PBEsol run on KNaGdTaO5(100) surface (space group P4/nmm), 5.6 Å thick finished: net moment = 0.78 μB per atom
r²SCAN run on MnIrCoAl(110) surface (space group F-43m), 6.2 Å thick finished: net moment = 1.29 μB per atom
r²SCAN run on Co2Pt3Ni4 (space group C2/m), (001) surface, 11.1 Å film finished: net moment = 0.94 μB per atom
r²SCAN run on CsReCl6, (11-20) film, about 14 Å thick (on the ordered crystal's own axes) finished: net moment = 0.25 μB per atom
mBEEF run on CuRuBr6 (space group C2/m), isolated sheet, 1L finished: net moment = 0.38 μB per atom
r2SCAN+rVV10 run on AuCoF6 (space group P-1), sheet, 2 layers finished: net moment = 0.50 μB per atom
LDA run on Zr2TiAl (space group Fm-3m) finished: net moment = 0.26 μB per atom
WC run on rock-salt thulium antimonide(001) surface, 12.2 Å thick finished: net moment = 0.78 μB per atom
PBEsol run on Mn3Ga4(0001) surface (space group R-3m), 6.5 Å thick finished: net moment = 1.10 μB per atom
TM run on MnRuCoSi(110) surface (space group F-43m), 8.1 Å thick finished: net moment = 0.99 μB per atom
r2SCAN+rVV10 run on LiCrBr4 (space group P2/m), isolated sheet, 1L finished: net moment = 0.50 μB per atom
r²SCAN run on V4MoMn5(110) surface (space group P4/mmm), 6.0 Å thick (remark: doubtful) finished: net moment = 0.52 μB per atom
PBEsol run on RuIr4Co3 (space group P4/mmm), (110) surface, 7.5 Å film finished: net moment = 0.51 μB per atom
HSE06+D3(BJ) run on VSn3S3Se5 (space group Pm), sheet, 2 layers finished: net moment = 0.08 μB per atom
r²SCAN run on Fe5Rh, slab model of the (100) surface, about 13 Å thick, with nickel in place of the outermost iron finished: net moment = 2.05 μB per atom
HSE06 run on MnNi3Zn2 (space group P-3m1), (10-10) surface, 3.5 Å film finished: net moment = 0.95 μB per atom
r²SCAN run on FeCo2B (space group Pnma), (010) surface, 6.5 Å film finished: net moment = 1.48 μB per atom
HSE06 run on Mn6Co5Pt(001) surface (space group Immm), 6.1 Å thick finished: net moment = 2.81 μB per atom
r²SCAN run on Co2Pt2NiAl, slab model of the (110) surface, ~8 Å thick finished: net moment = 0.77 μB per atom
PBEsol run on PrCu9Cd2 (space group P4/mbm) finished: net moment = 0.19 μB per atom
PBEsol run on Co2Al(100) surface (space group Cmmm), 6.0 Å thick finished: net moment = 0.69 μB per atom
r²SCAN run on CrPdAu2 (space group P4/mmm) finished: net moment = 1.06 μB per atom
LDA run on CdI2-type VBr2 (space group P-3m1) (remark: not the ground state) finished: net moment = 1.00 μB per atom
PBEsol run on Ni4Cu5(100) surface (space group I4/mmm), 11.2 Å thick finished: net moment = 0.14 μB per atom
optB86b-vdW run on dimanganese boride(100) surface (space group I4/mcm), 10.0 Å thick (remark: doubtful) finished: net moment = 0.35 μB per atom
r2SCAN+SOC run on Li2UTe3 (space group C2/m) finished: net moment = 0.32 μB per atom
HSE06 run on Ta2MnFe (space group P4/mmm) finished: net moment = 0.25 μB per atom
WC run on W2Co3Ni3 (space group R32), (10-10) surface, 5.8 Å film finished: net moment = 0.39 μB per atom
r²SCAN run on Ti5Co6Zn(001) surface (space group Immm), 12.4 Å thick (remark: doubtful) finished: net moment = 0.22 μB per atom
PBEsol run on Rh4NiSi2(10-11) surface (space group R-3m), 10.3 Å thick finished: net moment = 0.12 μB per atom
HSE03 run on IrNi5(10-10) surface (space group P-62m), 15.0 Å thick finished: net moment = 0.91 μB per atom
PBEsol run on Ni3Cu(100) surface (space group Imm2), 4.9 Å thick finished: net moment = 0.47 μB per atom